Simulation summary

trigonal Na2LiF3 (P-3m1), (0001)-plane biaxial strain: +2%, cell clamped out of plane by GW (G0W0@PBE) -> theoretical band-gap energy 10.6 eV
CoAgSi2 (Pmn21), at 1.5 GPa by DFT-PBEsol -> a-axis lattice constant 3.146 Å, unit-cell parameter b 5.676 Å, lattice parameter c 6.083 Å, calculated density 6.816 g/cm3, average nearest-neighbor distance ⟨dNN⟩ 2.332 Å, minimum first-shell coordination distance d_min of Ag 2.395 Å